4H-SiC:N (P63mc, [N] = 1.0×10²¹ cm⁻³, 2.08% of Si sites), r2SCAN cell dimensions of the dopant-free crystal, periodic neutral dopants, h site 4-fold coordinated by C, local point group 3m, spin-orbit effects excluded by HSE06 on r2SCAN geometries (remark: not checked against measurements; another form is close in energy, and other methods may prefer it) → dopant-induced energy shift of the lowest level arising from conduction-band-edge splitting in the majority-spin channel -0.058 eV, spectral weight (lowest level of the split CB edge, majority spin) 25 %, shift ΔE of the second-lowest CBM-derived majority-spin level upon doping 0.087 eV, spectral weight of the second-lowest level into which the conduction band edge splits (majority spin) 65 %
amorphous In2O3, O atom (bonded to 4 In; 3.13 Å from the defect) at an O vacancy holding two H (charge 0; as two H on metals; the missing O was bonded to 4 In; nearest metals In at 2.0 Å, In at 2.1 Å, In at 2.9 Å, In at 3.2 Å and In at 3.6 Å) by DFT (r2SCAN) (remark: not checked against measurements; a learned potential made the glass; the structure isn't a minimum in HSE06; with the core hole its sign may differ) → initial-state O 1s binding energy relative to the average for oxygen in the defect-free film 0.28 eV, O 1s binding energy shift without final-state effects, relative to the same atom in the absence of the defect -0.07 eV
vapor-phase ligand metathesis of RhCl(CO)<sub>2</sub> with Al(CH<sub>3</sub>)<sub>3</sub> giving Rh(CH<sub>3</sub>)(CO)<sub>2</sub> and Al(CH<sub>3</sub>)<sub>2</sub>Cl by PBE0-D3(BJ)//ωB97X-D3(BJ) (remark: not checked against measurements) → ΔH<sub>rxn</sub> at 298 K -32.4 kJ mol⁻¹
interstitial Cl in amorphous In-Ga-Zn-O with an In:Ga:Zn atomic ratio of 4:2:3, charge -1, as a chloride ion, with Cl bonded to Zn at 2.61 Å, In at 2.61 Å, In at 2.87 Å, In at 2.90 Å by DFT (r2SCAN) (remark: a learned potential made the glass) → highest harmonic wavenumber of the defect with the host atoms frozen 297 cm^-1, QTAIM charge of that Cl atom -0.69 e
PFCl⁻ + F dissociation channel of electron attachment to an isolated PF<sub>2</sub>Cl molecule by B2GP-PLYP-D3(BJ)//ωB97X-D3(BJ) (remark: not checked against measurements) → thermochemical onset at 0 K 4.10 eV
an SnS-type monolayer of SnS, in a form with the polar displacement turned along the zigzag axis, on the polar form's lattice by DFT (LDA) (remark: not checked against measurements) → E<sub>tot</sub> w.r.t. the polar form 0.73 meV per 4-atom cell
gaseous ZrO⁻, anion of: zirconium monoxide by ωB97M-V//ωB97X-D3(BJ) → ground-state spin multiplicity (2S + 1) 2
a-Al<sub>2</sub>O<sub>3</sub> slab with 7.2 surface OH per nm², reaction O-H* + AlMe2(OiPr) → O-AlMe(OiPr)* + CH4 (AlMe2(OiPr) = isopropoxodimethylaluminium) at a full inhibitor layer of acetylacetone (enol) (bound by Hacac + OH* → C5H7O2* + H2O; 3.6 per nm²), less one molecule per cell,, 1.11 nm² supercell, gas pressure 10 Pa by transition-state theory on optB88-vdW//r2SCAN+rVV10 (remark: not checked against measurements; one patch of a glass that a learned potential made; the slab has a lower form; with estimated vibrations) → log10 of the site-normalized net reaction rate in s⁻¹ at 150 °C, with competing channels neglected 1.8, log10 of the site-normalized net reaction rate in s⁻¹ at 250 °C, with competing channels neglected 1.0, log10 of the site-normalized net reaction rate in s⁻¹ at 350 °C, with competing channels neglected 0.5